Calculated properties

When single Pd atom on free-standing ML 1H-MoS₂ with one empty S column (as adsorbed, periodic sheet model with 79 atoms) is calculated with r2SCAN+rVV10, the highest occupied level relative to vacuum on the atom side is -5.91 eV and the ε_LUMO relative to E_vac on the atom's side is -4.63 eV.

We ran HSE06+rVV10 on r2SCAN+rVV10 geometries on one W atom on unsupported monolayer h-BN with a four-atom pore (one N and its three neighbours missing) (as adsorbed, periodic sheet model with 68 atoms) and found that its highest occupied level relative to vacuum on the atom side is -6.23 eV and its ε_LUMO relative to E_vac on the atom's side is -5.11 eV.

We ran r2SCAN+rVV10 on single Cu atom on suspended single-layer 1T-PtSe₂ with one V_Se in the top face (at the site where it settles coming from above, 47 atoms per repeat unit of the sheet) and found that its highest occupied level relative to vacuum on the atom side is -4.92 eV and its ε_LUMO relative to E_vac on the atom's side is -4.68 eV.

When one Hf atom on a perfect GaS monolayer without a substrate (as adsorbed, periodic sheet model with 64 atoms) is calculated with r2SCAN+rVV10, the highest occupied level relative to vacuum on the atom side is -4.03 eV and the ε_LUMO relative to E_vac on the atom's side is -3.54 eV.

We ran HSE06+rVV10 on r2SCAN+rVV10 geometries on individual Ta atom on a free-standing 1H-WS₂ membrane with a single-atom W vacancy (as adsorbed, periodic sheet model with 80 atoms) and found that its highest occupied level relative to vacuum on the atom side is -6.16 eV and its ε_LUMO relative to E_vac on the atom's side is -5.77 eV.

We ran HSE06+rVV10 on r2SCAN+rVV10 geometries on single Na atom on freestanding 1H-WS₂ monolayer with one S vacancy in the top S layer (at the site where it settles coming from above, 80 atoms per repeat unit of the sheet) and found that its highest occupied level relative to vacuum on the atom side is -4.77 eV and its ε_LUMO relative to E_vac on the atom's side is -3.73 eV.

We ran r2SCAN+rVV10 on Sc adatom on freestanding h-BN monolayer with one missing hexagonal ring (six atoms) (as adsorbed, periodic sheet model with 66 atoms) and found that its highest occupied level relative to vacuum on the atom side is -4.68 eV and its ε_LUMO relative to E_vac on the atom's side is -3.11 eV.

When single Al atom on free-standing ML 1H-MoSe₂ with a pair of nearest-neighbour vacant Se columns (as adsorbed, periodic sheet model with 77 atoms) is calculated with HSE06+rVV10 on r2SCAN+rVV10 geometries, the highest occupied level relative to vacuum on the atom side is -5.50 eV and the ε_LUMO relative to E_vac on the atom's side is -4.54 eV.

We ran HSE06+rVV10 on r2SCAN+rVV10 geometries on single Rh atom on suspended single-layer 1T-SnS₂ with one V_S in the top face (at the site where it settles coming from above, 47 atoms per repeat unit of the sheet) and found that its highest occupied level relative to vacuum on the atom side is -6.61 eV and its ε_LUMO relative to E_vac on the atom's side is -5.50 eV.

We ran r2SCAN+rVV10 on single Li atom on free-standing ML 1H-MoS₂ with one empty S column (as adsorbed, periodic sheet model with 79 atoms) and found that its highest occupied level relative to vacuum on the atom side is -4.98 eV and its ε_LUMO relative to E_vac on the atom's side is -4.36 eV.

When single Ta atom on suspended single-layer 1T-HfSe₂ with one V_Se in the top face (at the site where it settles coming from above, 47 atoms per repeat unit of the sheet) is calculated with r2SCAN+rVV10, the highest occupied level relative to vacuum on the atom side is -5.14 eV and the ε_LUMO relative to E_vac on the atom's side is -4.68 eV.

When single Mn atom on free-standing ML 1H-WSe₂ with one empty Se column (as adsorbed, periodic sheet model with 79 atoms) is calculated with r2SCAN+rVV10, the highest occupied level relative to vacuum on the atom side is -4.92 eV and the ε_LUMO relative to E_vac on the atom's side is -3.80 eV.

When one Mo atom on free-standing monolayer 1T-PtSe2 with one Pt vacancy (where it lands from above, in a periodic sheet of 47 atoms) is calculated with r2SCAN+rVV10, the highest occupied level relative to vacuum on the atom side is -4.94 eV and the ε_LUMO relative to E_vac on the atom's side is -4.46 eV.

We ran r2SCAN+rVV10 on one Au atom on free-standing pristine monolayer h-BN, at 6% biaxial tension (where it lands, in a periodic sheet of 72 atoms) and found that its highest occupied level relative to vacuum on the atom side is -5.24 eV and its ε_LUMO relative to E_vac on the atom's side is -3.74 eV.

When a lone Mo atom on unsupported monolayer 1H-MoS₂ with one S vacancy on the upper face, under 6% in-plane biaxial tension (at the site where it settles coming from above, 80 atoms per repeat unit of the sheet) is calculated with r2SCAN+rVV10, the highest occupied level relative to vacuum on the atom side is -5.61 eV and the ε_LUMO relative to E_vac on the atom's side is -5.32 eV.

When In single atom on pristine 1T-phase PtSe₂ monolayer, free-standing (as adsorbed, periodic sheet model with 48 atoms) is calculated with HSE06+rVV10 on r2SCAN+rVV10 geometries (remark: the spin state depends on the k-mesh), the highest occupied level relative to vacuum on the atom side is -4.42 eV and the ε_LUMO relative to E_vac on the atom's side is -3.97 eV.

When individual Zr atom on a free-standing 1H-WS₂ membrane with a single-atom W vacancy (as adsorbed, periodic sheet model with 80 atoms) is calculated with HSE06+rVV10 on r2SCAN+rVV10 geometries, the highest occupied level relative to vacuum on the atom side is -6.07 eV and the ε_LUMO relative to E_vac on the atom's side is -5.52 eV.

We ran r2SCAN+rVV10 on single Na atom on unsupported 1H-phase MoS₂ monolayer with a Mo vacancy and three of the S atoms bonded to it also missing, cut from the upper face (at the site where it settles coming from above, 77 atoms per repeat unit of the sheet) and found that its highest occupied level relative to vacuum on the atom side is -5.07 eV and its ε_LUMO relative to E_vac on the atom's side is -4.62 eV.

When one Ca atom on free-standing monolayer 1H-MoS2 with a 21.8° tilt boundary of pentagons and heptagons, with S-S bonds (where it lands, in a periodic sheet of 120 atoms) is calculated with HSE06+rVV10 on r2SCAN+rVV10 geometries (remark: the cell has a second, opposite boundary; the spin state depends on the k-mesh), the highest occupied level relative to vacuum on the atom side is -5.25 eV and the ε_LUMO relative to E_vac on the atom's side is -4.86 eV.

We ran r2SCAN+rVV10 on single Li atom on freestanding 1T-ZrS₂ monolayer with two S vacancies at nearest sites on opposite faces (as adsorbed, periodic sheet model with 46 atoms) (remark: the spin state depends on the k-mesh) and found that its highest occupied level relative to vacuum on the atom side is -4.76 eV and its ε_LUMO relative to E_vac on the atom's side is -4.63 eV.

We ran HSE06+rVV10 on r2SCAN+rVV10 geometries on one Ir atom on free-standing monolayer h-BN with a single B vacancy, at 2% biaxial tension (where it lands, in a periodic sheet of 71 atoms) and found that its highest occupied level relative to vacuum on the atom side is -5.68 eV and its ε_LUMO relative to E_vac on the atom's side is -2.32 eV.

When one Al atom on free-standing monolayer h-BN with a divacancy (where it lands, in a periodic sheet of 70 atoms) is calculated with r2SCAN+rVV10, the highest occupied level relative to vacuum on the atom side is -4.36 eV and the ε_LUMO relative to E_vac on the atom's side is -2.66 eV.

When one Ti atom on suspended single-layer 1H-WS₂ with a pair of neighbouring V_S in the upper face (at the site where it settles coming from above, 79 atoms per repeat unit of the sheet) is calculated with r2SCAN+rVV10, the highest occupied level relative to vacuum on the atom side is -5.42 eV and the ε_LUMO relative to E_vac on the atom's side is -4.33 eV.

When one Bi atom on free-standing monolayer 1H-MoS₂ with O substituting both S atoms of one column (as adsorbed, periodic sheet model with 81 atoms) is calculated with r2SCAN+rVV10, the highest occupied level relative to vacuum on the atom side is -5.16 eV and the ε_LUMO relative to E_vac on the atom's side is -4.42 eV.

We ran r2SCAN+rVV10 on Ti on free-standing 1L h-BN with a V_B under +2% biaxial strain (tensile) (as adsorbed, periodic sheet model with 71 atoms) and found that its highest occupied level relative to vacuum on the atom side is -3.76 eV and its ε_LUMO relative to E_vac on the atom's side is -2.33 eV.

When single Na atom on freestanding 1T-PtSe₂ monolayer with two Se vacancies at nearest sites on opposite faces (as adsorbed, periodic sheet model with 46 atoms) is calculated with HSE06+rVV10 on r2SCAN+rVV10 geometries, the highest occupied level relative to vacuum on the atom side is -5.09 eV and the ε_LUMO relative to E_vac on the atom's side is -4.13 eV.

We ran r2SCAN+rVV10 on single Zn atom on unsupported 1H-phase WS₂ monolayer with a W vacancy and three of the S atoms bonded to it also missing, cut from the upper face (at the site where it settles coming from above, 77 atoms per repeat unit of the sheet) and found that its highest occupied level relative to vacuum on the atom side is -5.73 eV and its ε_LUMO relative to E_vac on the atom's side is -5.08 eV.

We ran HSE06+rVV10 on r2SCAN+rVV10 geometries on single In atom on freestanding 1T-PtS₂ monolayer with two S vacancies at nearest sites on opposite faces (as adsorbed, periodic sheet model with 46 atoms) and found that its highest occupied level relative to vacuum on the atom side is -5.97 eV and its ε_LUMO relative to E_vac on the atom's side is -4.73 eV.

When Nb adatom on free-standing 1H-MoS₂ monolayer with a θ = 21.8° 5-7 tilt GB featuring S-S bonds (as adsorbed, periodic sheet model with 120 atoms) is calculated with r2SCAN+rVV10 (remark: the cell has a second, opposite boundary), the highest occupied level relative to vacuum on the atom side is -5.64 eV and the ε_LUMO relative to E_vac on the atom's side is -5.51 eV.

We ran HSE06+rVV10 on r2SCAN+rVV10 geometries on single Ir atom on free-standing ML 1H-WS₂ with one empty S column (as adsorbed, periodic sheet model with 79 atoms) and found that its highest occupied level relative to vacuum on the atom side is -5.83 eV and its ε_LUMO relative to E_vac on the atom's side is -4.26 eV.

We ran r2SCAN+rVV10 on one Sb atom on free-standing monolayer 1T-PtS2 with two S vacancies, one in each face and as close as they can be (where it lands, in a periodic sheet of 46 atoms) and found that its highest occupied level relative to vacuum on the atom side is -6.06 eV and its ε_LUMO relative to E_vac on the atom's side is -5.71 eV.

We ran HSE06+rVV10 on r2SCAN+rVV10 geometries on individual Ir atom on a free-standing 1H-MoTe₂ membrane with a single-atom Mo vacancy (as adsorbed, periodic sheet model with 62 atoms) and found that its highest occupied level relative to vacuum on the atom side is -5.04 eV and its ε_LUMO relative to E_vac on the atom's side is -4.29 eV.